At the PET-OMAD-S+D3(BJ) (machine-learned potential) level, the (010) facet of AlBN₂ (Pmc2₁) (film 5.0 angstroms in thickness) shows a surface energy of 3.12 J/m². At the PET-OMat-S (machine-learned potential) level, the (11-20) surface of CoAg (P-6m2) (4.1 Å film) shows a surface energy of 1.15 J/m². According to DFT (PBEsol), the (010) facet of In₃GaP₄ (Cm) (film 4.1 angstroms in thickness) has a surface energy of 0.58 J/m². According to PBE+D3(BJ), the (11-20) facet of HgZnS₂ (R3m) (film 4.0 angstroms in thickness) (remark: doubtful: it includes the strain energy of another functional's geometry) has a surface energy of 0.37 J/m². At the DFT (PBE) level, the (11-20) facet of Sr₂N (R-3m) (film 3.8 angstroms in thickness) (remark: doubtful: it includes the strain energy of another functional's geometry) shows a surface energy of 0.42 J/m². According to DFT (PBE), the (110) facet of D03 TaW₃ (film 4.5 angstroms in thickness) (remark: doubtful: it includes the strain energy of another functional's geometry) has a surface energy of 3.07 J/m². According to DFT (PBE), the (100) facet of CdSiO₃ (C2/m) (film 6.7 angstroms in thickness) has a surface energy of 0.08 J/m². At the PET-OMat-S (machine-learned potential) level, the (001) surface of Ti2NbN3 (Immm) (9.1 Å film) shows a surface energy of 2.35 J/m².